DFT results

According to r2SCAN with spin–orbit coupling, Y7O6F9 (space group C2, #5) has a SOC-corrected r2SCAN band gap of 5.60 eV.

According to r2SCAN with spin–orbit coupling, K8HBr3Cl4 (space group R-3m) has a SOC-corrected r2SCAN band gap of 4.11 eV.

According to r2SCAN with spin–orbit coupling, PbYInBr6 (space group P-31c, #163) has a SOC-corrected r2SCAN band gap of 2.65 eV.

At the r2SCAN with spin–orbit coupling level, Ac2AsH3 (space group C2/m, #12) shows a SOC-corrected r2SCAN band gap of 1.53 eV.

According to r2SCAN with spin–orbit coupling, K3PaSe4 (space group Cmmm, #65) has a SOC-corrected r2SCAN band gap of 1.12 eV.

At the r2SCAN with spin–orbit coupling level, NH4(H3PO4)(H2PO4) (space group P21/c) shows a SOC-corrected r2SCAN band gap of 6.40 eV.

At the r2SCAN with spin–orbit coupling level, C16H17NO2 (space group P-1, #2) shows a SOC-corrected r2SCAN band gap of 3.08 eV.

At the r2SCAN with spin–orbit coupling level, C10H28Cl4N4O4 (space group P-1, #2) shows a SOC-corrected r2SCAN band gap of 5.85 eV.